{"compound": "ZrMoTe8", "space_group": "P422", "system": "(100)-oriented surface, 6.5 Å thin film", "method": "vdW-DF-C09", "DOS within ~0.2 eV of EF [states/eV per atom]": 0.767}
{"compound": "W2MoSi6", "space_group": "C222", "system": "neutral Si on the W site, relative to the pure elements, supercell of 36 atoms", "method": "DFT-PBE", "remark": "doubtful: it includes the strain energy of another functional's geometry", "formation energy [eV]": 4.33}